Task: estimate the AM05 result for Ti2MoCu (space group Fm-3m) (remark: doubtful: it includes the strain energy of another functional's geometry).
Answer: formation energy from the elements -0.12 eV per atom